HSE06 predicts that Taᵢ in monoclinic HfO₂ (spin state with total moment 0 μB for defect charge +3 and 1 μB for defect charge +2) (remark: the spin is unsure) has a mass-weighted displacement ΔQ between the charge states (+3/+2) of 2.67 amu^½ Å and a largest displacement of an atom between the charge states (+3/+2) of 0.16 Å. r²SCAN gives Cd_{Si} in α-quartz SiO₂ (P3₂21) (spin state with total moment 0 μB for defect charge 0 and 1 μB for defect charge -1) (remark: it has rearranged away from the named sites) a mass-weighted displacement ΔQ between the charge states (0/-1) of 18.71 amu^½ Å and a largest displacement of an atom between the charge states (0/-1) of 1.90 Å. DD-r2SCAN predicts that interstitial Mg in diamond cubic Si (Fd-3m) (net spin 0 μB at charge +2 and 1 μB at charge +1) (remark: depends on the cell's size) has a mass-weighted displacement ΔQ between the charge states (+2/+1) of 0.22 amu^½ Å and a largest displacement of an atom between the charge states (+2/+1) of 0.01 Å.